Computed values

r2SCAN meta-GGA gives the (01-1) face of Nb3AlCu11GdO16 [P1, no. 1] (remark: may be polar) a surface energy of 0.64 J/m².